{"compound": "monoclinic ZrO2", "space_group": "P21/c", "system": "La on Zr's site next to N on O's site, charge +1, spin 1/2, on the O site with 3 Zr at a mean 2.09 Å, about C1 symmetry, nucleus: Zr with 7 O at 2.06 to 2.33 Å, 3.22 Å from the atom with the most spin", "method": "DFT-HSE06", "quadrupole coupling eQVzz/h of ⁹¹Zr [MHz]": -50.4, "field-gradient asymmetry η": 0.19, "net spin on the atom (in its Voronoi cell) [electrons]": 0.007, "net s spin on the atom (in its PAW sphere) [electrons]": 0.002, "net p spin on the atom (in its PAW sphere) [electrons]": 0.001, "net d spin on the atom (in its PAW sphere) [electrons]": 0.003}